Simulation summary

rhombohedral Sr4N2HCl [R-3m, #166] was studied in PET-OMAD-S (machine-learned potential), where its bulk modulus equals 51 GPa.
tetragonal LuOI (lutetium oxide iodide) [P4/nmm, #129] (lattice fixed to that of NpOI) was studied in r2SCAN+SOC, where its calculated smallest direct gap equals 3.423 eV.
Within DFT-PBEsol, cubic intermetallic CeNi [Pm-3m, #221] is found to have a density of states within about 0.2 eV of the Fermi level of 2.648 states/eV per atom, a mean Fermi velocity of 1.866 10⁵ m/s, a shear modulus (Hill average) of 4.40 GPa, a Young's modulus (Hill average) of 12.98 GPa, an energy relative to the Cmcm structure of 92.92 meV/atom and a Poisson's ratio (Hill average) of 0.476.
orthorhombic intermetallic MnGaAl3 [Imma, #74] (AFM, alternating (110) planes) was studied in SOGGA, where its volume equals 15.0 Å³ per atom.
orthorhombic intermetallic CuIn3Bi3 [Fmm2, #42] was studied in PET-OMAD-S (machine-learned potential) (remark: doubtful: it relaxed to a cell whose proportions differ from the given one's by over 8%), where its volume equals 25.4 Å³ per atom.
Within DFT-PBEsol, rhombohedral CdAl4Sb4Se [R3m, #160] is found to have a formation energy of -0.21 eV per atom.
tetragonal lanthanum palladium manganese germanide LaPdMnGe2 [I-4m2, #119] (moments aligned ↑↑↓) was studied in DFT-r2SCAN, where its density of states within about 0.4 eV of the Fermi level equals 0.365 states/eV per atom, its spin polarisation near the Fermi level equals 1.24 % and its largest spin moment on one atom equals 3.901 μB.
Within DFT-r2SCAN, tetragonal Cu2CdSnSe4 (copper cadmium tin selenide) [I-4, #82] (lattice fixed to that of Cu2ZnSnSe4) is found to have a mean distance to the nearest neighbour of 2.415 Å and a mean distance from the Cd site to its 4 nearest neighbours of 2.601 Å.